compound; symmetry; theory; remark; alloy formation enthalpy from the Pm-3m parent compounds RuGe and RuZr [meV per atom]
Ru2ZrGe; P4/mmm; HSEsol; doubtful: the cell and its end members may not have kept one structure; -133.0